Calculated properties

| Compound | Theory | Remark | Binding energy of the free neutral atom to the sheet (positive if bound) [eV] |
|---|---|---|---|
| single-atom S adsorbate on free-standing puckered GeS monolayer | rev-vdW-DF2 | not checked against measurements | 2.82 |
| Se interstitial inside the layer of free-standing monolayer 2H-WSe2 | rev-vdW-DF2 | the same atoms are lower as another defect; not checked against measurements | -2.99 |